First-principles data

crystal  symmetry  case  theory  result
M-type O4TaY  -  Sr on the Ta site, site fraction 1/4  r²SCAN  lattice constant a 7.360 Å; lattice constant b 11.11 Å; lattice constant c 5.295 Å; mean distance from the doped site to its 4 nearest neighbours 2.418 Å; change in volume per atom 4.994 %
Br4HgPb2  C2/m, #12  -  r²SCAN  lattice constant a 16.53 Å; lattice constant b 4.453 Å; lattice constant c 8.156 Å
Cd5S2Se3  Cm, #8  -  HSE  lattice constant a 7.395 Å; lattice constant b 4.269 Å; lattice constant c 17.63 Å
AlAsGa2Sb2  C222, #21  -  r²SCAN  lattice constant a 5.993 Å; lattice constant b 17.92 Å; lattice constant c 5.997 Å
CHf2Tl MAX phase  -  N on the C site, site fraction 1/8  r²SCAN  lattice constant a 3.324 Å; lattice constant c 14.68 Å; mean distance from the doped site to its 6 nearest neighbours 2.258 Å; change in volume per atom -0.669 %
As3GeInZn  Cm, #8  -  r²SCAN  lattice constant a 13.59 Å; lattice constant b 4.100 Å; lattice constant c 5.826 Å; density 5.404 g/cm³; mean distance to the nearest neighbour 2.464 Å; β of the conventional cell 115.3 °
Cu2MgSnTe4  P-42m, #111  Cd on the Cu site, x_Cd = 25%  r²SCAN  lattice constant a 6.317 Å; lattice constant c 6.328 Å; mean distance from the doped site to its 4 nearest neighbours 2.820 Å; change in volume per atom 5.323 %
Bi2TeO5  Aem2  Hf substituting for Bi (3-fold site), 1 in 8  r2SCAN+D3(BJ)  lattice constant a 11.17 Å; lattice constant b 16.22 Å; lattice constant c 5.490 Å; change in volume per atom -5.175 %